DFT results

H-Si(110) surface with each top Si atom singly terminated, etch step (*Si)(*SiH)2SiBr + HBr(g) → (*Si)(*SiH)SiBr2 + *SiH2 (HBr breaking the Si-Si chain bond), 1.25 nm² supercell; r2SCAN+rVV10 (remark: its k-points omit Γ, so the gap may be too wide); highest occupied level of the slab relative to the vacuum level before reaction -5.47 eV; lowest unoccupied level of the slab relative to the vacuum level before reaction -3.39 eV; E_HOMO − E_vac of the slab (after the step, any gaseous product desorbed) -5.57 eV; vacuum-referenced energy of the slab's lowest unoccupied state after reaction and desorption of any volatile product -3.57 eV
the transition state for diffusion of O into the Si-terminated NbSi2(10-12) surface, the most weakly bound atom of an adsorbed layer of 9.8 O atoms/nm² (10 per cell), with the others left on the surface, between its most stable site up to 2.15 Å deep and that 2.15 to 4.3 Å deep; rev-vdW-DF2 (remark: the layer reconstructs the surface, and other reconstructions may be lower); vertical position of O above the clean surface's outermost atoms -2.91 Å; O–Si NN distance 1.69 Å; O–Nb NN distance 1.99 Å; distance from O to its nearest O neighbor in the adlayer 3.39 Å; net Bader charge of O -1.50 e
a-In-Ga-O (cation ratio In:Ga = 1:5), O atom (neighbours Ga at 1.84 Å (which has 4 O), Ga at 1.84 Å (4 O), Ga at 1.96 Å (5 O); 2.37 Å from the defect) at an O vacancy (charge +2; the missing O was bonded to 3 Ga; nearest metals Ga at 2.1 Å, Ga at 2.3 Å, Ga at 2.7 Å, Ga at 2.7 Å and Ga at 3.8 Å); HSE06 ΔSCF on r2SCAN geometries (remark: not checked against measurements; a learned potential made the glass; without the cell's charged background, about 0.2 eV higher per unit of positive charge); O 1s core-level shift (CLS) from the mean O binding energy in the pristine film 0.58 eV
second intermediate in the aqueous cleavage of the Si-Si bond of SiH(OH)-Si on an edge of a ten-atom cage cut from silicon and capped with H, as on a (100) face (a cluster model of silicon) by HF2⁻ with NH4⁺, 3 further explicit waters, etchant at 1 mol/L, its parts already together, associative path; at this point: with the bond broken and a new group on the center; ωB97M-V/SMD//B3LYP-D4; IAO atomic charge at the Si centre 1.29 e; leaving Si atom charge (IAO) -0.38 e; Wiberg bond order of the new Si–F bond 0.61